First-principles data

When a film with its surfaces parallel to the (010) planes of CoTe₂ (~9 Å thick, outermost Te replaced by Se) is calculated with DFT (PBE), the D(E) averaged from about 0.2 eV below to about 0.2 eV above EF is 0.816 states/eV per atom.
When the (010) surface plane of AgCuS (space group Pnma, No. 62) (d_slab = 5.9 Å) is calculated with DFT (r2SCAN), the ionization potential is 5.4 eV.
We ran DFT (LDA) on ordered HgTe₀.₇₅Se₀.₂₅ (space group P4̄3m, No. 215) and found that its incompressibility is 49 GPa.
When TiWMoReS₈ (space group Pmm2, No. 25) is calculated with GFN1-xTB (tight binding) (remark: doubtful: it relaxed to a cell whose proportions differ from the given one's by over 8%), the atomic volume is 17 Å³/atom.
When Tl₃ClBr₂ (space group P6̄m2, No. 187) (with -2.4% equibiaxial strain parallel to (0001) in the ordered crystal's frame) is calculated with DFT (PBE), the unit cell dimension a is 4.476 Å and the lattice parameter c is 12.51 Å.
When a substitutional B impurity at the Ge site in Si₄Ge₃C (space group P4̄3m, No. 215) (1 out of 12) is calculated with MACE-MPA-0 (machine-learned potential), the energy of substitution is 0.1 eV.
We ran DFT (PBEsol) on the (010) surface plane of IrPtGeSi (space group Pmc2₁, No. 26) (d_slab = 12.2 Å) and found that its mean NN distance is 2.411 Å, its distance between the top and bottom atomic planes of the slab is 10.88 Å and its minimum interatomic distance is 2.307 Å.
We ran DFT (LDA) on a two-dimensional (2D) nanosheet of TlI (space group Cmcm, No. 63) (thickness of 3 layers) and found that its calculated lowest direct band-gap energy E_dir is 2.117 eV. Experiment gives bulk TlI (Cmcm) a band gap of 2.8 eV.
When the (112̄0) surface plane of Sn₂GeSeTe₂ (space group P3m1, No. 156) (d_slab = 8.5 Å) is calculated with revTPSS, the ionization potential is 4.6 eV.
When the (112̄0) surface plane of ordered Sn₀.₂₅Si₀.₂₅Ge₀.₅ (space group R3m, No. 160) (H-terminated 8.3 Å slab) is calculated with PET-OMAD-S (machine-learned potential), the E_surf with the bulk solid and H₂ molecules as reference states is 0.233 J/m².
When a neutral O vacancy (2-fold site) in Sr₃As₂O₈ (space group R3̄m, No. 166) (pure-element reservoirs, 52-atom supercell) is calculated with DFT (PBEsol) (remark: doubtful: it includes the strain energy of another functional's geometry), the defect formation enthalpy ΔHf is 2.7 eV.
When MnNi₂Ge₂ (space group Cmcm, No. 63) is calculated with DFT (LDA) (remark: doubtful: a label or description may not fit the structure that was computed), the atomic volume is 13 Å³/atom.